Simulation summary

1. SiFI2 on the silicon-terminated (021) surface of C49-phase TiSi2 (lattice parameters a < c < b): rev-vdW-DF2 (remark: some starts fell apart, so it may be short-lived) shortest bond from adsorbate Si to surface Si 2.35 Å, r(F–Si) within the adsorbate 1.62 Å, r(Si–I) within the adsorbate 2.47 Å
2. SiH3SiH adsorbed on Si-terminated hexagonal MoSi2(10-11): rev-vdW-DF2 (remark: the surface itself rearranges; some starts fell apart, so it may be short-lived) shortest bond from adsorbate Si to surface Si 2.29 Å, shortest Si-Mo distance (adsorbate Si, surface Mo) 2.49 Å, shortest H-Mo distance (adsorbate H, surface Mo) 1.79 Å, d_max(Si-H) within the adsorbate 1.80 Å, d(Si–Si) in the adsorbate 2.38 Å
3. SiH3 adsorbed on Ni/Si-terminated NiSi(111) precovered with 1.3 (Cp) per nm², 1.54 nm² cell: rev-vdW-DF2 shortest bond from adsorbate Si to surface Si 2.36 Å, r(Si–H) within the adsorbate 1.50 Å